Relaxed structures from a DFT study of the In vacancy at the In core of the 90° Shockley partial in InP (F-43m)

They can include metastable forms and reference structures, such as a clean host or a free molecule. Learned potentials proposed many of the starting structures, and made any amorphous part.

The defect in the dipole's cell (In287P288, charge +2, net moment 1 μB), relaxed in r2SCAN:
575
Lattice="20.4103 -20.5032 0.021 22.9027 20.5032 -0.0398 0 0 16.707" pbc="T T T"
P 16.285 -14.086 0.018
In 18.703 -13.23 0.014
P 11.421 -10.667 0.035
P 18.677 -10.669 0.016
In 13.841 -9.783 0.02
In 21.09 -9.813 0.006
P 21.138 -7.254 0.008
P 28.31 -7.259 -0.001
P 13.884 -7.204 0.017
In 16.329 -6.383 0.018
In 23.546 -6.386 -0.001
In 30.709 -6.419 0.018
In 9.002 -6.315 0.034
P 30.788 -3.854 0.006
P 37.707 -3.924 -0.001
P 16.459 -3.825 0.021
P 23.689 -3.826 -0.005
P 8.981 -3.729 0.034
In 3.986 -2.988 0.013
In 18.907 -2.982 0.006
P 3.591 -0.44 0.004
P 19.249 -0.436 0.028
In 11.405 0.166 0.044
In 21.682 0.444 -0.006
In 14.285 0.535 0.005
P 36.888 2.941 -0.003
P 22.032 2.989 -0.013
In 24.459 3.868 -0.015
In 39.302 3.859 -0.023
P 17.395 6.403 -0.015
P 24.586 6.425 -0.008
P 31.88 6.363 0.043
In 19.794 7.264 -0.017
In 27.012 7.275 0.001
In 34.307 7.25 0.001
P 19.828 9.818 -0.003
P 27.063 9.841 -0.002
In 15.049 10.633 0.022
In 22.226 10.688 -0.011
In 29.485 10.705 0.015
P 22.189 13.249 -0.014
P 29.485 13.281 -0.002
In 17.401 14.031 -0.006
In 24.595 14.103 -0.017
P 24.477 16.664 -0.033
In 19.653 17.499 -0.029
In 11.453 -2.819 0.073
In 8.553 0.557 0.081
In 31.861 3.782 0.113
P 15.015 13.18 0.082
In 33.194 -3.079 0.288
P 33.943 -0.607 0.902
P 36.018 -0.624 1.745
P 11.438 2.712 1.867
P 30.04 -0.489 2.003
In 25.345 0.45 1.99
In 40.885 0.453 2.039
In 6.769 3.923 2.03
In 13.677 3.877 1.997
P 13.813 6.42 2.05
In 9.103 7.244 2.007
P 22.897 20.068 2.039
P 17.642 -17.502 2.094
In 20.051 -16.641 2.095
P 19.919 -14.088 2.098
P 27.1 -14.045 2.075
In 15.03 -13.262 2.108
In 22.32 -13.229 2.09
P 15.035 -10.68 2.111
P 22.288 -10.675 2.091
P 29.466 -10.711 2.062
In 31.865 -9.894 2.074
In 10.211 -9.777 2.126
In 17.462 -9.817 2.107
In 24.683 -9.804 2.086
P 31.851 -7.358 2.083
P 24.722 -7.252 2.084
P 10.235 -7.188 2.121
P 17.514 -7.249 2.114
In 19.942 -6.398 2.098
In 27.123 -6.411 2.079
In 12.673 -6.324 2.109
P 27.227 -3.854 2.071
P 5.244 -3.825 2.111
P 12.749 -3.751 2.113
P 20.085 -3.838 2.102
In 36.524 -3.138 2.102
In 7.677 -2.975 2.135
In 22.51 -2.965 2.079
In 29.624 -3.03 2.089
In 15.228 -2.942 2.093
P 7.245 -0.423 2.068
P 15.533 -0.395 2.069
P 22.892 -0.421 2.059
In 4.772 0.442 2.074
In 18.005 0.426 2.087
P 4.419 2.986 2.074
P 18.418 2.965 2.064
P 25.681 2.995 2.058
In 35.548 3.721 2.084
In 20.832 3.842 2.068
In 28.143 3.825 2.071
P 35.509 6.319 2.077
P 20.969 6.4 2.074
P 28.23 6.393 2.082
In 16.215 7.24 2.076
In 30.667 7.235 2.135
In 23.377 7.273 2.077
P 16.237 9.789 2.103
P 23.427 9.834 2.079
P 30.702 9.818 2.103
In 18.628 10.656 2.087
In 25.84 10.692 2.082
P 18.591 13.212 2.091
P 25.818 13.257 2.074
In 20.978 14.087 2.076
In 28.235 14.113 2.083
P 20.857 16.647 2.06
In 23.244 17.515 2.053
In 34.233 -6.535 2.217
P 33.031 2.889 2.251
P 34.174 -3.997 2.409
In 32.348 0.421 2.645
P 11.754 -0.264 3.921
In 10.422 3.816 3.929
In 28.811 0.431 4.036
In 37.108 0.433 3.994
In 28.263 -9.869 4.144
P 26.418 -0.432 4.125
P 39.6 -0.429 4.06
In 21.674 0.44 4.147
In 14.309 0.46 4.14
P 14.835 2.989 4.097
P 22.032 2.985 4.146
P 7.968 3.132 4.146
In 17.248 3.828 4.147
In 39.301 3.846 4.136
In 24.462 3.852 4.144
P 10.281 6.38 4.089
In 12.65 7.281 4.131
P 24.463 16.654 4.146
In 19.655 17.531 4.136
P 21.249 -17.516 4.183
In 23.637 -16.645 4.178
P 16.279 -14.096 4.192
P 23.516 -14.096 4.177
In 18.699 -13.239 4.186
In 25.9 -13.223 4.166
P 11.419 -10.684 4.208
P 18.677 -10.679 4.188
P 25.86 -10.68 4.169
In 13.837 -9.786 4.202
In 21.09 -9.822 4.18
P 21.139 -7.264 4.18
P 28.257 -7.329 4.161
P 13.872 -7.204 4.209
In 30.668 -6.583 4.176
In 16.311 -6.356 4.199
In 23.544 -6.393 4.171
In 9.022 -6.29 4.211
P 30.646 -4.061 4.16
P 37.719 -3.897 4.203
P 16.417 -3.787 4.209
P 23.68 -3.838 4.165
P 9.049 -3.687 4.21
In 3.965 -2.998 4.189
In 18.88 -2.964 4.182
In 26.086 -2.98 4.157
In 11.565 -2.803 4.207
P 3.608 -0.444 4.165
P 19.206 -0.417 4.181
In 1.18 0.439 4.156
In 7.997 0.641 4.182
P 29.342 2.95 4.181
P 36.862 2.976 4.152
P 17.382 6.385 4.166
P 24.59 6.415 4.157
P 31.872 6.351 4.247
In 19.782 7.249 4.163
In 34.305 7.231 4.172
In 27.014 7.272 4.165
P 12.643 9.819 4.156
P 19.823 9.806 4.171
P 27.067 9.842 4.167
In 15.053 10.614 4.198
In 22.221 10.679 4.168
In 29.491 10.712 4.184
P 22.184 13.239 4.164
P 29.5 13.295 4.17
In 17.402 14.048 4.184
In 24.587 14.094 4.16
In 31.842 3.771 4.334
P 15.034 13.154 4.257
In 32.931 -3.115 4.487
P 32.248 -0.626 5.126
P 30.166 -0.624 5.944
P 36.14 -0.493 6.139
P 29.464 -10.684 6.231
In 29.586 -3.12 6.234
P 22.87 -0.42 6.233
In 40.853 0.441 6.154
In 25.298 0.463 6.23
In 11.375 0.577 6.201
P 4.42 2.989 6.242
P 18.436 2.976 6.231
P 25.657 3.005 6.242
P 11.436 3.094 6.18
In 20.852 3.843 6.234
In 13.844 3.923 6.225
In 28.105 3.853 6.239
P 20.982 6.403 6.247
P 13.833 6.46 6.225
In 9.089 7.274 6.164
In 23.389 7.269 6.246
P 25.812 13.249 6.249
In 20.986 14.104 6.249
P 20.857 16.664 6.229
In 23.247 17.528 6.232
P 22.9 20.081 6.201
P 17.619 -17.511 6.267
In 20.035 -16.653 6.269
P 19.911 -14.098 6.275
P 27.1 -14.05 6.256
In 15.073 -13.218 6.287
In 22.315 -13.239 6.268
P 22.283 -10.684 6.268
P 15.053 -10.649 6.292
In 31.863 -9.864 6.267
In 10.214 -9.785 6.296
In 17.479 -9.806 6.276
In 24.679 -9.816 6.256
P 24.712 -7.265 6.26
P 31.853 -7.326 6.288
P 10.229 -7.195 6.301
P 17.527 -7.243 6.272
In 19.952 -6.393 6.266
In 27.115 -6.443 6.252
In 12.663 -6.311 6.3
P 27.193 -3.89 6.254
P 5.224 -3.838 6.279
P 20.093 -3.836 6.256
P 12.722 -3.722 6.323
In 7.652 -2.997 6.268
In 22.516 -2.965 6.252
In 36.52 -3.041 6.275
In 15.215 -2.894 6.309
P 7.181 -0.439 6.296
P 15.473 -0.335 6.323
In 4.729 0.441 6.264
In 17.98 0.442 6.268
In 35.644 3.846 6.284
In 6.773 3.918 6.258
P 28.217 6.413 6.262
P 35.558 6.407 6.263
In 16.237 7.27 6.259
In 30.652 7.258 6.311
P 16.248 9.814 6.289
P 23.431 9.831 6.254
P 30.695 9.832 6.279
In 18.643 10.662 6.26
In 25.843 10.683 6.255
P 18.606 13.213 6.263
In 28.226 14.099 6.252
In 34.247 -6.519 6.359
P 33.22 2.945 6.432
P 34.201 -3.975 6.481
In 33.851 0.469 6.817
P 26.605 -0.42 8.243
In 29.102 0.443 8.184
In 37.381 0.41 8.174
In 25.904 -13.19 8.338
P 25.883 -10.645 8.342
In 28.287 -9.811 8.318
P 28.312 -7.258 8.341
In 23.549 -6.383 8.347
P 16.464 -3.821 8.347
P 23.69 -3.823 8.34
In 11.304 -2.98 8.348
In 18.914 -2.972 8.348
In 26.099 -2.952 8.334
P 10.526 -0.501 8.281
P 19.258 -0.428 8.312
P 39.779 -0.441 8.288
In 1.19 0.438 8.347
In 21.688 0.448 8.312
P 7.952 3.04 8.329
P 22.038 2.993 8.326
P 29.376 2.983 8.307
P 15 3.117 8.323
In 17.379 3.916 8.336
In 24.463 3.867 8.331
In 39.306 3.856 8.332
In 10.293 3.995 8.255
P 24.584 6.423 8.342
P 10.258 6.514 8.281
P 17.44 6.456 8.344
In 12.668 7.302 8.311
In 19.834 7.296 8.341
P 12.657 9.832 8.328
In 22.244 10.705 8.343
P 22.199 13.265 8.34
In 17.408 14.043 8.348
In 24.603 14.114 8.339
P 24.484 16.676 8.323
In 19.661 17.505 8.326
P 21.25 -17.517 8.355
In 23.638 -16.647 8.354
P 16.287 -14.088 8.375
P 23.526 -14.092 8.352
In 18.706 -13.232 8.366
P 11.419 -10.667 8.392
P 18.68 -10.671 8.365
In 13.838 -9.779 8.384
In 21.093 -9.814 8.356
P 21.142 -7.253 8.355
P 13.88 -7.196 8.384
In 8.955 -6.389 8.392
In 16.328 -6.381 8.361
In 30.711 -6.419 8.366
P 30.789 -3.854 8.357
P 37.712 -3.913 8.354
P 8.869 -3.824 8.4
In 3.992 -2.98 8.377
P 3.658 -0.422 8.405
In 8.193 0.501 8.444
P 36.89 2.941 8.351
P 31.879 6.362 8.397
In 34.306 7.25 8.356
In 27.008 7.266 8.353
P 19.848 9.846 8.351
P 27.05 9.829 8.351
In 15.056 10.654 8.377
In 29.47 10.677 8.37
P 15.019 13.199 8.436
P 29.444 13.245 8.353
In 14.507 0.613 8.54
In 31.859 3.781 8.465
In 33.195 -3.079 8.64
P 33.942 -0.605 9.255
In 12.05 0.691 9.905
P 36.017 -0.619 10.097
In 25.354 0.453 10.332
P 11.433 3.133 10.322
P 17.65 -17.501 10.448
In 20.059 -16.641 10.45
P 19.925 -14.088 10.45
P 27.088 -14.041 10.423
In 22.326 -13.229 10.441
P 22.293 -10.674 10.441
P 29.452 -10.642 10.419
In 31.866 -9.871 10.432
In 24.688 -9.801 10.43
P 31.853 -7.339 10.441
P 24.723 -7.249 10.433
In 19.948 -6.396 10.444
In 27.126 -6.411 10.427
P 27.226 -3.853 10.422
P 20.095 -3.834 10.44
P 12.745 -3.645 10.415
In 22.519 -2.958 10.426
In 29.624 -3.029 10.44
In 15.292 -2.931 10.433
P 30.034 -0.486 10.354
P 22.902 -0.413 10.387
In 40.904 0.456 10.395
P 4.402 2.982 10.428
P 18.494 2.987 10.423
P 25.687 3 10.408
In 35.548 3.723 10.438
In 28.148 3.829 10.423
In 6.743 3.923 10.385
In 20.89 3.863 10.427
In 13.806 4.007 10.366
P 35.509 6.321 10.432
P 20.998 6.42 10.432
P 28.234 6.398 10.436
P 13.852 6.525 10.415
In 9.056 7.333 10.364
In 16.264 7.297 10.431
In 23.401 7.289 10.435
P 23.44 9.85 10.435
In 18.651 10.684 10.441
In 25.852 10.706 10.439
P 18.604 13.235 10.446
P 25.828 13.272 10.433
In 20.992 14.103 10.432
In 28.244 14.132 10.444
P 20.867 16.66 10.416
In 23.256 17.525 10.413
P 22.923 20.078 10.401
In 15.032 -13.261 10.462
P 15.039 -10.678 10.466
In 10.22 -9.765 10.485
In 17.468 -9.819 10.455
P 17.521 -7.251 10.455
P 10.243 -7.17 10.479
In 12.673 -6.26 10.456
P 5.253 -3.802 10.477
In 36.526 -3.132 10.457
In 7.672 -2.91 10.519
P 15.82 -0.426 10.479
In 4.843 0.448 10.52
In 18.218 0.434 10.461
In 30.671 7.24 10.49
P 16.258 9.836 10.46
P 30.708 9.826 10.459
In 34.236 -6.524 10.573
P 33.03 2.891 10.605
P 7.332 -0.347 10.668
P 34.176 -3.987 10.764
In 32.343 0.422 10.996
In 37.108 0.436 12.345
P 39.599 -0.426 12.405
P 12.151 -0.199 12.363
In 28.807 0.434 12.39
P 14.923 3.007 12.43
In 10.256 4.04 12.376
P 21.25 -17.512 12.542
In 23.639 -16.643 12.542
P 16.284 -14.095 12.544
P 23.513 -14.093 12.533
In 18.704 -13.237 12.537
In 25.892 -13.21 12.517
P 18.682 -10.676 12.54
P 25.856 -10.668 12.521
In 13.836 -9.766 12.547
In 21.095 -9.819 12.531
In 28.253 -9.845 12.516
P 21.14 -7.259 12.531
P 28.253 -7.308 12.523
P 13.872 -7.175 12.545
In 30.667 -6.575 12.535
In 16.326 -6.373 12.546
In 23.546 -6.39 12.523
P 30.644 -4.054 12.515
P 16.451 -3.811 12.546
P 23.679 -3.832 12.518
In 18.912 -2.969 12.532
In 26.087 -2.977 12.51
P 26.412 -0.427 12.479
In 1.201 0.445 12.528
In 21.767 0.446 12.517
P 22.067 2.996 12.513
P 29.342 2.953 12.536
P 36.864 2.978 12.505
P 7.899 3.161 12.505
In 39.305 3.847 12.488
In 17.321 3.855 12.498
In 24.489 3.865 12.504
P 17.406 6.407 12.519
P 24.607 6.428 12.517
P 10.26 6.55 12.455
In 34.308 7.237 12.527
In 12.667 7.328 12.503
In 19.805 7.266 12.519
In 27.028 7.287 12.521
P 19.834 9.82 12.526
P 12.651 9.857 12.518
P 27.082 9.858 12.523
In 22.232 10.69 12.525
In 29.504 10.735 12.538
P 22.193 13.249 12.52
P 29.521 13.322 12.526
In 17.409 14.057 12.541
In 24.597 14.105 12.52
P 24.475 16.665 12.506
In 19.657 17.536 12.491
P 11.423 -10.675 12.565
In 9.044 -6.25 12.569
P 37.721 -3.891 12.558
P 9.071 -3.63 12.579
In 3.977 -2.98 12.56
In 11.59 -2.791 12.563
P 3.632 -0.428 12.574
P 19.334 -0.432 12.569
In 14.67 0.46 12.564
P 31.875 6.356 12.603
In 15.064 10.634 12.558
P 15.039 13.17 12.615
In 31.842 3.775 12.688
In 32.93 -3.11 12.842
In 8.436 0.709 12.805
P 32.245 -0.622 13.48
P 10.913 0.752 13.948
P 30.163 -0.621 14.3
P 11.353 2.914 14.362
P 36.138 -0.492 14.489
In 40.839 0.443 14.502
In 13.788 3.816 14.525
P 22.876 20.076 14.542
P 17.618 -17.509 14.622
In 20.034 -16.649 14.626
P 19.91 -14.093 14.63
P 27.084 -14.011 14.617
In 15.075 -13.214 14.634
In 22.315 -13.235 14.624
P 22.282 -10.679 14.624
P 29.458 -10.653 14.607
P 15.054 -10.645 14.632
In 31.863 -9.854 14.634
In 17.482 -9.806 14.63
In 24.678 -9.813 14.615
P 24.709 -7.262 14.616
P 31.853 -7.319 14.647
P 17.529 -7.245 14.631
In 19.954 -6.395 14.623
In 27.112 -6.438 14.618
In 12.679 -6.279 14.648
P 27.189 -3.885 14.613
P 5.261 -3.815 14.636
P 20.097 -3.838 14.622
In 29.584 -3.116 14.591
In 22.521 -2.965 14.613
In 36.519 -3.04 14.629
In 15.264 -2.932 14.646
P 22.894 -0.421 14.628
In 18.106 0.434 14.641
In 25.316 0.466 14.602
P 4.415 2.993 14.607
P 18.457 2.977 14.594
P 25.666 3.009 14.607
In 20.869 3.849 14.597
In 35.644 3.847 14.636
In 28.112 3.86 14.598
In 6.752 3.962 14.618
P 13.795 6.376 14.566
P 20.988 6.407 14.606
P 28.224 6.421 14.618
P 35.56 6.408 14.615
In 16.202 7.226 14.605
In 9.068 7.313 14.567
In 23.396 7.276 14.604
P 16.233 9.778 14.641
P 23.439 9.838 14.61
P 30.704 9.847 14.633
In 18.628 10.643 14.614
In 25.852 10.696 14.612
P 18.599 13.197 14.618
P 25.83 13.261 14.605
In 20.979 14.095 14.604
In 28.247 14.123 14.612
P 20.851 16.656 14.583
In 23.24 17.524 14.587
In 10.221 -9.765 14.652
P 10.248 -7.169 14.652
In 34.247 -6.515 14.717
P 12.757 -3.68 14.677
In 7.678 -2.911 14.656
P 15.649 -0.395 14.721
In 4.81 0.452 14.661
In 30.658 7.27 14.667
P 34.2 -3.972 14.836
P 7.248 -0.378 14.764
P 33.221 2.946 14.786
In 33.85 0.47 15.171
In 29.107 0.443 16.544
In 37.375 0.409 16.526
P 26.612 -0.421 16.613
P 39.769 -0.446 16.637
P 14.897 3.028 16.648
In 10.313 3.865 16.635
P 10.281 6.412 16.604
P 21.246 -17.513 16.712
In 23.638 -16.644 16.712
P 23.521 -14.089 16.711
In 25.898 -13.183 16.708
P 25.879 -10.639 16.705
In 28.286 -9.813 16.701
In 26.097 -2.951 16.695
In 1.148 0.438 16.686
P 29.379 2.983 16.664
P 7.924 3.054 16.666
In 17.296 3.856 16.674
In 12.665 7.261 16.661
P 12.655 9.796 16.678
